Calculated properties

the Co2Al3(10-11) surface (space group R-3m) (9.4 Å film) was studied in DFT (PBEsol), where its work function Φ equals 4.42 eV.